DFT results

Calculations on monoclinic ordered In0.5Ga0.5LuO3 (space group C2/m) with TM (remark: doubtful: it includes the strain energy of another functional's geometry) yield a formation energy referenced to the Cmcm phases of GaLuO3 and InLuO3 of 11.27 meV per atom.